DFT results

r2SCAN gives an In atom (bonded to 5 O and 1 H; to 6 O without the defect; 2.28 Å from the defect) at an O vacancy holding one H (charge +1; as H on metal; the missing O was bonded to 2 In and 1 Ga; nearest metals Ga at 1.8 Å, In at 2.3 Å, In at 2.4 Å, Ga at 3.3 Å and Zn at 3.4 Å) in amorphous InGaZnO4 of low density (4.75 g/cm³) (remark: such values missed their lab check, which had only other elements; a learned potential made the glass; the sign means little, as η is near 1) a nuclear quadrupole interaction constant C_Q(¹¹⁵In) of -164 MHz and an EFG asymmetry parameter η of 0.94.